Computed values

Si(CH3)2(N(C(CH3)(NCH(CH3)2))(CH(CH3)2)) adsorbed on Cu(111) by rev-vdW-DF2 => nearest-neighbour N_ads–Cu_surf distance 2.12 angstrom, nearest-neighbour Si_ads–Cu_surf distance 2.48 angstrom, largest C-C bond length inside the adsorbate 1.53 angstrom, r_max(C–N), adsorbate-internal bonds 1.50 angstrom, intramolecular N–Si bond length of the adsorbed species 1.82 angstrom, intramolecular Si–C bond length of the adsorbed species 1.90 angstrom